Within r²SCAN, an O atom (neighbours Zn at 1.98 Å (which has 6 O), Zn at 2.00 Å (4 O), In at 2.17 Å (5 O), In at 2.18 Å (6 O)) in a-InGaZnO4 (cooling rate 270 K/ps) (defect-free, quenched sample 7) (remark: not checked against measurements; a learned potential made the glass) is found to have an O 1s binding energy shift in the initial-state approximation, relative to the O mean in the pristine film of 0.11 eV.